Computed values

compound, space group, theory, E_form [eV/atom]
Zr2RhHg, P4/mmm, GGA-PBEsol, -0.49